{"formula": "LaCu₂Si₂", "sg": "I4/mmm", "measured": "a = 4.152, c = 9.932 Å (ThCr2Si2 type, powder, 300 K, X-ray diffraction)", "xc": "PBE", "density [g/cm³]": 6.205, "mean distance to the nearest neighbour [Å]": 2.586, "lattice constant a [Å]": 4.163, "lattice constant c [Å]": 9.950, "mean distance from the Cu site to its 4 nearest neighbours [Å]": 2.439}
{"formula": "WRu", "sg": "P4/mmm", "xc": "LDA", "density [g/cm³]": 16.46, "mean distance to the nearest neighbour [Å]": 2.715, "lattice constant a [Å]": 2.758, "lattice constant c [Å]": 3.776, "mean distance from the Ru site to its 8 nearest neighbours [Å]": 2.715}
{"formula": "InGa3Se4", "sg": "P3m1", "xc": "PBE+D3(BJ)", "density [g/cm³]": 5.171, "mean distance to the nearest neighbour [Å]": 2.514, "lattice constant a [Å]": 3.829, "lattice constant c [Å]": 16.18, "mean distance from the Se site to its 3 nearest neighbours [Å]": 2.525}
{"formula": "Zr2NbN3", "sg": "Cmmm", "xc": "PBE", "density [g/cm³]": 7.519, "mean distance to the nearest neighbour [Å]": 2.239, "lattice constant a [Å]": 4.537, "lattice constant b [Å]": 13.62, "lattice constant c [Å]": 4.538}
{"formula": "AgGaSSe", "sg": "R3m", "xc": "r²SCAN+D3(BJ)", "density [g/cm³]": 5.914, "mean distance to the nearest neighbour [Å]": 2.502, "lattice constant a [Å]": 3.551, "lattice constant c [Å]": 44.52, "mean distance from the Ag site to its 4 nearest neighbours [Å]": 2.615}
{"formula": "InGaSb₂", "sg": "P3m1", "xc": "PBE", "density [g/cm³]": 5.342, "mean distance to the nearest neighbour [Å]": 2.759, "lattice constant a [Å]": 4.534, "lattice constant c [Å]": 14.94, "mean distance from the Sb site to its 4 nearest neighbours [Å]": 2.787}
{"formula": "cubic cesium tin bromide", "sg": "Pm3̄m", "case": "(001)-plane biaxial strain: +2.4%", "xc": "PBEsol", "density [g/cm³]": 4.050, "mean distance to the nearest neighbour [Å]": 3.158, "shortest distance from Cs to its first shell of neighbours [Å]": 4.125, "longest distance from Cs to its first shell of neighbours [Å]": 4.187, "strain normal to the (001) plane [%]": -0.630}
{"formula": "lead metastannate", "sg": "Cmcm", "measured": "PbSnO3 (phase not stated): density 8.1 g/cm³", "xc": "PBE+D3(BJ)", "density [g/cm³]": 8.740, "mean distance to the nearest neighbour [Å]": 2.178, "lattice constant a [Å]": 3.227, "lattice constant b [Å]": 11.10, "lattice constant c [Å]": 7.937, "mean distance from the Sn site to its 6 nearest neighbours [Å]": 2.117}
{"formula": "InAlP₂", "sg": "Pmc2₁", "xc": "PBEsol", "density [g/cm³]": 3.720, "mean distance to the nearest neighbour [Å]": 2.408, "lattice constant a [Å]": 3.995, "lattice constant b [Å]": 6.925, "lattice constant c [Å]": 6.575, "mean distance from the P site to its 4 nearest neighbours [Å]": 2.456}
{"formula": "InAlSb2", "sg": "Pmn21", "xc": "PBEsol", "density [g/cm³]": 5.068, "mean distance to the nearest neighbour [Å]": 2.695, "lattice constant a [Å]": 4.465, "lattice constant b [Å]": 7.718, "lattice constant c [Å]": 7.328, "mean distance from the Sb site to its first shell of neighbours [Å]": 2.707}
{"formula": "hafnium ditelluride", "sg": "P3̄m1", "measured": "a = 3.95, c = 6.69 Å (1T)", "xc": "PBE+D3(BJ)", "density [g/cm³]": 8.403, "mean distance to the nearest neighbour [Å]": 2.870, "lattice constant a [Å]": 3.883, "lattice constant c [Å]": 6.564, "mean distance from the Te site to its 3 nearest neighbours [Å]": 2.870}
{"formula": "SnNb₃Ge₄", "sg": "Pmm2", "xc": "PBEsol", "density [g/cm³]": 7.188, "mean distance to the nearest neighbour [Å]": 2.623, "lattice constant a [Å]": 2.805, "lattice constant b [Å]": 7.957, "lattice constant c [Å]": 7.119, "mean distance from the Nb site to its 4 nearest neighbours [Å]": 2.692}